Calculated properties

Q: What does rev-vdW-DF2//r2SCAN+rVV10 give for the reaction O-H* + hexyne → O-(hexyne·H)* (hexyne = 3-hexyne) on a-SiO<sub>2</sub> with an OH site density of 4.1 sites/nm² (1.45 nm² cell) (remark: r2SCAN+rVV10 missed its lab check on barriers; one patch of a glass that a learned potential made; the slab has a lower form)?
A: The activation barrier relative to the adsorbed state is 1.46 eV and the TS energy relative to separated reactants is 0.64 eV.

Task: estimate the RPBE//r2SCAN+rVV10 result for the reaction H2(g) + Cl* → H* + HCl(g) (exchange with a surface group; the two bonds swap partners) at a surface Si atom on chlorine-covered silicon (001)-2×1 surface with its in-plane lattice parameter changed by +3.0% (2.51 nm² cell) (remark: not checked against measurements).
Answer: E<sub>a</sub> from the adsorbed state 2.20 eV, transition state energy with respect to the isolated reactants 2.22 eV and reverse reaction barrier relative to the adsorbed product state 1.64 eV

Q: What does ωB97M-V//r2SCAN+rVV10 with a CCSD(T) cluster correction give for the reaction GeH4(g) + Cl* → H* + GeH3Cl(g) (exchange with a surface group; the two bonds swap partners) at a surface Si atom on fully strained Si<sub>0.5</sub>Ge<sub>0.5</sub>(001)-(2×1) on the Si lattice, Cl-covered, in-plane strain −2.0% (2.36 nm² cell) (remark: not checked against measurements; one random arrangement of the alloy)?
A: The E<sub>a</sub> from the adsorbed state is 1.68 eV, the transition state energy with respect to the isolated reactants is 1.54 eV, the reverse reaction barrier relative to the adsorbed product state is 1.49 eV and the E<sub>a</sub>,overall incl. desorption (largest energy increase from any state to a later one) is 1.68 eV.

Q: What does HSE06-D3(BJ)//r2SCAN+rVV10 with a CCSD(T) cluster correction give for the reaction N-H* + SiH3(NiPr2) → N-SiH2(NiPr2)* + H2 (first ligand exchange) on β-Si<sub>3</sub>N<sub>4</sub>(0001) slab with 6.0 NH<sub>2</sub> and 6.0 NH surface sites per nm² (1.50 nm² cell) (remark: r2SCAN+rVV10 missed its lab check on barriers; a higher saddle may lie on the way)?
A: The activation energy E<sub>a</sub> measured from the adsorbed state is 1.61 eV, the E<sub>TS</sub> relative to the separated reactants is 1.01 eV, the reverse barrier height measured from the adsorbed product state is 2.17 eV and the overall ΔE‡ including the desorption step (greatest rise from any state to any that follows it) is 1.61 eV.